Computed values

[HSE06 hybrid DFT] interstitial copper close to the interface of SiO2 with the (001) face of silicon (model 2), 2.7 Å into the Si from interface 1, bonded to 1 O + 6 Si at charge +1, bonded to 1 O + 1 Si at charge -1 (remark: one site in one model; shallow levels aren't counted; includes a wider rearrangement of the stack; its depth differs with its charge): q(E_F = E_VBM), Si = 1 e, most stable charge state for a Fermi level at the Si conduction-band edge = -1 e
[r2SCAN meta-GGA] Si vacancy near the interface of a HfO2/SiO2 stack on Si(001), at a depth of 7.2 Å in the Si from interface 1, between its upper (001) surface and SiO2, site bound to 4 Si (remark: one site in one model; shallow levels aren't counted; a nearby site is lower; a lower state of another sort isn't counted; the defect moves or rebonds away from this site): q(E_F = E_VBM), Si = 1 e, most stable charge state for a Fermi level at the Si conduction-band edge = -2 e
[HSE06 hybrid DFT] interstitial hydrogen near the Si4O5N2/Si(001) heterointerface, 0.0 Å from interface 1 in a-Si4O5N2, bonded to 1 Si for q = +1 and to 1 Si for q = -1 (remark: one site in one model; shallow levels aren't counted; includes a wider rearrangement of the stack; its rebonding leaves an atom further out short of a bond): q(E_F = E_VBM), Si = 1 e, most stable charge state for a Fermi level at the Si conduction-band edge = -1 e
[HSE06 hybrid DFT] near-interfacial V_N (O added) in Si2N2O/Si(001), located in Si, interface 1 at a distance of 0.2 Å (remark: one site in one model; shallow levels aren't counted): q(E_F = E_VBM), Si = 1 e, most stable charge state for a Fermi level at the Si conduction-band edge = 0.00 e